According to HSE06@PBE, a Te-on-Se substitution (Te$_{Se}$) (site 4 of 4) in ordered In$_{0.75}$Ga$_{0.25}$Se in P3m1, #156 (1 in 16) has a calculated widest band gap in the vicinity of the Fermi level of 0.922 eV and a calculated gap between the highest occupied and lowest unoccupied levels of 0.922 eV. At the PBEsol+D3 level, the neutral Bi vacancy (V$_{Bi}$) (site 2 of 2) in kochkarite (PbBi$_4$Te$_7$) (36-atom cell) (remark: doubtful: the moment doesn't fit the electron count, so bands are partly filled on this k-mesh) shows a calculated widest band gap in the vicinity of the Fermi level of 0.463 eV and a calculated gap between the highest occupied and lowest unoccupied levels of 0.000 eV. Experiment gives undoped PbBi4Te7 (P-3m1) a band gap of 0.2 eV. According to DFT (LDA), a Pb-on-Sb substitution (Pb$_{Sb}$) (site 2 of 2) in a sheet of GeSb$_2$Te$_4$ (12.5% Pb) has a calculated widest band gap in the vicinity of the Fermi level of 0.432 eV and a calculated gap between the highest occupied and lowest unoccupied levels of 0.000 eV. At the HSEsol level, GaSc$_3$O$_6$ in R$\bar{3}$, #148 shows a calculated widest band gap in the vicinity of the Fermi level of 6.059 eV and a calculated gap between the highest occupied and lowest unoccupied levels of 6.059 eV.